A surface Mg atom (bonded to 5 O, and to O of the adsorbate; 0.1 Å above the adsorbate-free surface's top heavy atom) beside intact adsorbed iPrOH on clean MgO(100) slab (adsorbate coverage of 0.71 per nm²) was studied in HSE06 ΔSCF on r²SCAN+rVV10 geometries (remark: its calibration, in a metal, may not carry over), where its Mg 2p3/2 BE (vs. E_vac of the adsorbate-free surface, one-point calibration to experiment) equals 53.73 eV. A Mg atom (in C10H8Mg; bonded to 7 C, and to 3 Ta of the surface) of reacted MgCp2 (split into C10H8Mg (on Ta) and 2 × H (on Ta)) on clean Ta(110) (adsorbate coverage of 0.81 per nm²) was studied in r²SCAN ΔSCF on r²SCAN+rVV10 geometries (remark: its lab check passed, but had no case like this; its calibration, in a metal, may not carry over; other products may be lower), where its Mg 2p3/2 BE (vs. EF, one-point calibration to experiment) equals 50.42 eV.